DFT results

HfMn6Ga6 intermetallic (space group P6/mmm, No. 191), in the HfMn6Sn6 lattice / DFT (PBEsol) / magnetic moment per atom: 1.15 μB per atom
thallium lithium copper oxide TlLi2CuO2 (space group I4mm, No. 107) / MS2 (remark: doubtful: it includes the strain energy of another functional's geometry) / formation enthalpy: -1.13 eV per atom
tantalum tungsten carbide TaWC2 (space group P3m1, No. 156), uniaxial ε_[1-100] = -3.6%, ε_⊥ = 0 / DFT (PBE) / DOS near E_F (about ±0.2 eV): 0.592 states/eV per atom / avg. Fermi velocity v_F: 3.551 10⁵ m/s / tension-positive uniaxial stress: -10.03 GPa
silver antimony selenide (space group P3m1, No. 156) / DFT-LDA / cell volume per atom: 28.0 Å^3/atom